Calculated properties

Formula & Space group & System & Theory & Remark & Result & expt. \\
\hline
Sn2GeSSe5 & P3m1 & +1.8% shear strain between [11-20] and [1-100] & r²SCAN & - & calculated VBM–CBM gap 0.20 eV & - \\
MoP & P63/mmc & - & PET-OMAD-S (machine-learned potential) & - & arithmetic mean of the Voigt and Reuss shear moduli 125.4 GPa; E_VRH 314.8 GPa; total energy with respect to the WC structure type 88.41 meV per atom; Poisson's ratio νH in the Hill approximation 0.255; polycrystalline longitudinal sound velocity 7.138 km s⁻¹; transverse elastic wave velocity in the polycrystal 4.093 km s⁻¹ & - \\
GeSb2Se2Te2 & R-3m & +1% biaxial strain in the (10-10) plane & GGA-PBEsol & - & cell volume per atom 26.6 Å3/atom & - \\
AgAlSiS4 & I-4 & +1% biaxial strain in the (001) plane & r2SCAN+D4 & - & calculated lowest direct band-gap energy E_dir 3.507 eV & - \\
Sr2CuS3 & Immm & - & HSE & - & average DOS within approximately ±0.2 eV of the Fermi level 0.092 states/eV per atom & - \\
Ti3Ir2Pt & P4/mmm & - & HISS+SOC & - & average DOS within approximately ±0.2 eV of the Fermi level 0.520 states/eV per atom & - \\
In2LuAlS6 & R3 & - & GGA-PBEsol & - & average electronic part of the relative permittivity 8.235; polarization-averaged long-wavelength refractive index 2.870; optical birefringence (extraordinary minus ordinary) -0.044 & - \\
K2PbHfTe4 & P2/m & at 2 GPa & r²SCAN & - & cell volume per atom 33.3 Å3/atom & - \\
CuScSe2 & P4/mmm & - & HSE & - & calculated VBM–CBM gap 0.00 eV & - \\
Co2B & I4/mcm & - & WC & - & total magnetic moment per atom 0.64 μ_B/atom & saturation moment per atom = 0.507 μB (printed per 3d atom) \\
Cd5MgSe3Te3 & P3m1 & - & r²SCAN & - & lowest q = 0 optical phonon frequency ν_opt (minus sign if imaginary) 19.47 cm⁻¹; directionally averaged lattice thermal conductivity κL at 300 K 3.861 W m-1 K-1; isotropic average of the lattice thermal conductivity tensor at 300 K in the absence of isotopic disorder 3.923 W m-1 K-1 & - \\
GaAlB2N4 & R3m & - & GGA-PBEsol & - & transverse elastic wave velocity in the polycrystal 5.596 km s⁻¹; elastic Debye temperature θD 913.4 K & - \\
ScGa2AlN4 & P-4m2 & -3% biaxial strain in the (110) plane, other dimensions held & HSE & - & calculated lowest direct band-gap energy E_dir 4.064 eV & - \\
HfZrTiSe6 & Cm & - & HSE06+D3(BJ) & - & cell volume per atom 22.8 Å3/atom & - \\
RuIr & P4/mmm & - & LDA & - & bulk modulus K 391 GPa & - \\
La6Sb2BiAs3 & C2 & - & GGA-PBEsol & - & E_f -1.34 eV per atom & - \\
Na2Li2ZrO4 & C2/m & - & r2SCAN+D3(BJ)-ATM & doubtful & hole effective mass (harmonic mean over directions) 1.484 m_0 & - \\
RbAuH2 & R-3m & - & TASK & - & hole effective mass (harmonic mean over directions) 1.242 m_0 & - \\
TiO & P-62m & -1.6% biaxial strain in the (10-10) plane & GGA-PBEsol & without LO-TO splitting & ω_max(Γ) 603 cm⁻¹ & - \\
Hf2TaMoS4Se4 & C2/m & - & r2SCAN+rVV10 & not the ground state & total magnetic moment per atom 0.23 μ_B/atom & - \\
SrMgPt2Al & I-4m2 & - & GGA-PBEsol & - & cell volume per atom 20.2 Å3/atom & - \\
NiAu3In2 & P-3m1 & - & HSE & - & lowest q = 0 optical phonon frequency ν_opt (minus sign if imaginary) 13.80 cm⁻¹ & - \\
Ag2HgSiS2Se2 & Fmm2 & - & HSE & - & cell volume per atom 24.3 Å3/atom & - \\
Pb2GeTe2F2 & P-4m2 & - & BLYP & - & cell volume per atom 28.5 Å3/atom & - \\